Calculated properties

## LaPtPdIn (P-6m2), (11-20) surface, 9.2 Å film
r2SCAN results
mean density of states in a window of roughly ±0.2 eV centred on EF: 0.597 states/eV per atom

## Ba-Ga compound BaGa4 (I4/mmm)
r2SCAN results
mean density of states in a window of roughly ±0.2 eV centred on EF: 0.241 states/eV per atom

## Pt-Ag compound PtAg5 (P-62m), (10-10) surface plane, film thickness 17.0 Å
BEEF-vdW results
mean density of states in a window of roughly ±0.2 eV centred on EF: 0.292 states/eV per atom

## Co-Pt-Ni-Al compound Co2Pt2NiAl (C2/m), (010) surface plane, film thickness 3.7 Å
vdW-DF-cx results
mean density of states in a window of roughly ±0.2 eV centred on EF: 1.332 states/eV per atom
near-EF spin polarization: -70.84 %
maximum spin magnetic moment on a single atom: 1.815 Bohr magnetons

## calcium rhodium cobalt phosphide (CaRhCoP2) (I-4m2)
HSE06 results
mean density of states in a window of roughly ±0.2 eV centred on EF: 0.333 states/eV per atom
near-EF spin polarization: 20.55 %
maximum spin magnetic moment on a single atom: 1.388 Bohr magnetons

## hafnium titanium nitride (Hf2TiN3) (P21/m), (100) surface plane, film thickness 5.4 Å
LDA results
mean density of states in a window of roughly ±0.2 eV centred on EF: 0.464 states/eV per atom

## Sc-Pt-Sn compound Sc5Pt4Sn (P4/mmm), (110) surface plane, film thickness 9.2 Å
LDA results
mean density of states in a window of roughly ±0.2 eV centred on EF: 0.520 states/eV per atom

## ZrSeTe (P63mc), 2D form, number of layers: 1
optB86b-vdW results
mean density of states in a window of roughly ±0.2 eV centred on EF: 0.253 states/eV per atom

## InHf4C2As(11-20) surface (P-6m2), film thickness 8.3 Å
LDA results
mean density of states in a window of roughly ±0.2 eV centred on EF: 0.478 states/eV per atom

## SrAu2Ga2Sn (P-3m1), (11-20) surface, 6.8 Å film
HSE12s results
mean density of states in a window of roughly ±0.2 eV centred on EF: 0.333 states/eV per atom

## tantalum tungsten molybdenum nitride (TaW2MoN4) (P-6m2), (11-20) surface plane, film thickness 5.7 Å
HSE06 results
mean density of states in a window of roughly ±0.2 eV centred on EF: 0.275 states/eV per atom

## Ta-Pt compound TaPt4 (I4/m), (101) surface plane, film thickness 13.3 Å
PBEsol results
mean density of states in a window of roughly ±0.2 eV centred on EF: 0.858 states/eV per atom